Calculated properties

Task: estimate the HSE06 result for Ag2TeS3 (Cc) (carriers: holes).
Answer: smallest principal hole effective mass (HSE06) 0.63 m₀, m_h* in the heaviest direction (HSE06) 3.21 m₀, assured hole DOS mass m_dh calculated with the HSE06 hybrid functional 2.07 m₀, valence band complexity factor N_v*K* from HSE06 2.4, assured hole Fermi surface complexity factor (HSE06) 2.4 and minimum vertical separation between the two highest valence bands near the VBM (HSE06) 0.12 eV